Calculated properties

Ni$_7$GeSi$_2$ (space group No. 139) by r²SCAN → formation energy -0.34 eV per atom
RbMnCr$_2$O$_8$ (space group No. 2) by r2SCAN+U → mean spins with what they induce (Mn) 4 μB
K$_2$NaVS$_4$ (space group No. 31) by HSE06 → computed least direct gap 2.41 eV, computed band gap with spin-orbit coupling 2.41 eV
Li$_2$Sc$_2$ZrSe$_6$ (space group No. 12) by r²SCAN → mean Bader basin volume (Li) 4.0 Å³, mean Bader basin volume (Sc) 10.7 Å³, mean Bader basin volume (Zr) 13.3 Å³, mean Bader basin volume (Se) 34.2 Å³
TaNbRh2 (space group P4/mmm) by r²SCAN → permittivity at 633 nm (ε1) 8.2, permittivity at 633 nm (ε2) 33
Ti$_2$Pt$_9$Ge (space group No. 123) by r²SCAN → mean Bader basin volume (Ti) 8.7 Å³, mean Bader basin volume (Pt) 16.8 Å³, mean Bader basin volume (Ge) 12.5 Å³
CaZr4S8 (space group C2/m) by r²SCAN → absorption of a small sphere in water (400 to 700 nm) 8.0 μm²/μm³, absorption of a small sphere in water (700 to 1350 nm) 13 μm²/μm³
V$_2$CoSi (space group No. 40) by r²SCAN → elastic constant (C44) 121 GPa, elastic constant (C55) 117 GPa, elastic constant (C66) 105 GPa
Na2NpTiO6 (space group P4mm) by r²SCAN → sizes of spin moments (with spin-orbit coupling, Np) 0.91 μB
ZrCoSi (space group Pnma) by r²SCAN → shear modulus 95.9 GPa, Young's modulus 241 GPa, Poisson ratio 0.26, density 6.68 g/cm³, hydrostatic bulk modulus 164 GPa, universal anisotropy index 0.52
CaSO$_3$ (space group No. 11) by HSE06 → computed band gap 5.81 eV
La$_2$Pd$_2$SbAs (space group No. 187) by r²SCAN → permittivity at 633 nm (ε1) 4.7, permittivity at 633 nm (ε2) 19
VNiSi (space group Pnma) by r²SCAN → quadrupole coupling size (Ni) 3.65 MHz, highest NQR line (Ni) 1.92 MHz, field gradient Vzz (Si) -0.95 ×10²¹ V/m², field gradient's asymmetry (Si) 0.42
In2AmTe4 (space group Cccm) by r2SCAN+rVV10 → computed band gap 0.00 eV
Sc$_5$Nb (space group No. 65) by r²SCAN → width of hyperbolic range 0.00 eV, mean interband ε2 from 800 to 2500 nm 45
HfTi3Al2 (space group P-3m1) by r²SCAN → shear modulus 75.3 GPa, Young's modulus 187 GPa, Poisson ratio 0.24, density 6.02 g/cm³, hydrostatic bulk modulus 120 GPa, universal anisotropy index 0.08
Ca$_2$Rh$_3$IrSi$_4$ (space group No. 115) by r²SCAN → states at Fermi level with spin-orbit coupling 0.43 per eV per atom, cohesive energy with spin-orbit coupling 5.45 eV/atom
C$_9$H$_{16}$O (space group No. 144) by r2SCAN+rVV10 → shear modulus 5.0 GPa, Young's modulus 13.0 GPa, Poisson ratio 0.31, density 1.21 g/cm³, hydrostatic bulk modulus 11.2 GPa, universal anisotropy index 1.2
Ta$_2$Fe (space group No. 164) by r²SCAN → plasma frequency 2.84 eV, rms Fermi velocity 2.42 ×10⁵ m/s, resistivity times mean free path 16.2 ×10⁻¹⁶ Ω m², lowest plasma frequency 2.70 eV, highest plasma frequency 2.90 eV, resistivity times mean free path along best axis 15.7 ×10⁻¹⁶ Ω m²
BaAg$_2$(CO$_3$)$_2$ (space group No. 147) by r2SCAN+rVV10 → hole mass (in the ab plane) 3.6 m_e, hole mass (along c) 30 m_e
CsRbGd2Te4 (space group P-6m2) by r2SCAN+rVV10 → formation energy -1.64 eV per atom
Sr2Au4In3Sn (space group P-4m2) by r²SCAN → wavelength (dip in reflectance) 400 nm, reflectance (dip in reflectance) 44 %
Li$_2$Cu$_2$IrO$_6$ (space group No. 12) by r²SCAN → nearest neighbours (Cu–O) 1.93 Å, nearest neighbours (Ir–O) 1.93 Å, nearest neighbours (Li–O) 2.05 Å
Ag$_6$Te$_2$Se (space group No. 15) by r2SCAN+rVV10 → states at the Fermi level 0.016 per eV per atom
MnRuSi2 (space group P4/mmm) by r²SCAN → electrons per atom (filled shells, Mn 3d) 6.3, band centre from the Fermi level (filled shells, Mn 3d) -1.86 eV, electrons per atom (filled shells, Ru 4d) 7.6, band centre from the Fermi level (filled shells, Ru 4d) -3.10 eV, electrons per atom (filled shells, Si 3p) 2.7, band centre from the Fermi level (filled shells, Si 3p) -5.17 eV
CsDyMgCl$_6$ (space group No. 149) by r2SCAN+rVV10 → distance to the next valence band 0.00 eV
La$_5$RuPb$_3$ (space group No. 193) by r²SCAN → unscreened plasma energy of free electrons 1.69 eV, least unscreened plasma energy over polarisations 1.29 eV, lowest plasmon 11.53 eV, sunlight absorbed by an opaque piece 48 %, daylight through a 10 nm film 26 %, width of hyperbolic range 0.00 eV
Ba$_3$BiO$_6$ (space group No. 148) by HSE06 → sizes of the largest moments within atomic spheres (O) 0.17 μB
Cu$_2$HfTe$_3$ (space group No. 11) by r2SCAN+rVV10 → nearest neighbours (Cu–Te) 2.62 Å, nearest neighbours (Cu–Cu) 2.63 Å, nearest neighbours (Hf–Te) 2.71 Å
ammineite (Cu(NH$_3$)$_2$Cl$_2$) by r2SCAN+rVV10 → bulk modulus 25 GPa
SrCuV$_2$O$_7$ (space group No. 62) by r2SCAN+U → mean Bader basin volume (Sr) 16.9 Å³, mean Bader basin volume (Cu) 9.8 Å³, mean Bader basin volume (V) 7.5 Å³, mean Bader basin volume (O) 15.0 Å³
Be(NH$_3$)$_2$Cl$_2$ (space group No. 14) by r2SCAN+rVV10 → field gradient Vzz (Be) -0.39 ×10²¹ V/m², field gradient's asymmetry (Be) 0.82, quadrupole coupling size (Be) 0.504 MHz, highest NQR line (Be) 0.279 MHz